| formula | case | method | remark | result |
|---|---|---|---|---|
| thermal ALD of CoSi2 on Co/Si-terminated CoSi2(110) from CoCp(CO)2, then SiH3N(CH3)2 | doses: 10 Pa for 2 s then 100 Pa for 10 s, with 5 s purges | a mean-field microkinetic model on r2SCAN+rVV10//rev-vdW-DF2 (worse than guessing on published processes) | this model missed its lab check; the precursor already loosens a ligand as it lands; the model has no sink for the precursor's carbon, so any that stays limits growth; no growth of CoSi2, with solid Si3N4 favoured; that may be false, as this functional puts deposition too far uphill | net Co growth per cycle at 100 °C 0.00 atoms/nm²; net Si growth per cycle at 100 °C 0.00 atoms/nm² |
| thermal (non-plasma) ALD of Co onto Co(0001) with sequential Co(iPr-amd)2 and N₂O exposures, Co(iPr-amd)2 first | doses: 10 Pa for 2 s then 100 Pa for 10 s, with 5 s purges, iPr-amd: N,N'-diisopropylacetamidinate | a mean-field microkinetic model on rev-vdW-DF2 (worse than guessing on published processes) | this model missed its lab check; may miss an oxide, with no Hubbard U; the precursor already loosens a ligand as it lands; the model has no sink for the precursor's carbon, so any that stays limits growth; saturation is unsure, as dense layers rebuild the surface; no growth of Co, with solid C favoured; that may be false, as this functional puts deposition too far uphill | net Co growth per cycle at 100 °C 0.00 atoms/nm²; net Co growth per cycle at 200 °C 0.00 atoms/nm² |